elementary step Rh(cyclo[CCHCHCHCH])(C2H4)2(ads) → Rh(C2H4)2(ads) + cyclo[CCHCHCHCH](ads) on the Rh(111) surface by rev-vdW-DF2 (remark: the saddle has no imaginary mode on a rigid slab) -> Rh-C bond length in the transition state (breaking bond) 2.85 angstrom, Bader charge on the adsorbate in the transition state (net) -0.08 e, ZPE correction to Ea,fwd 0.01 eV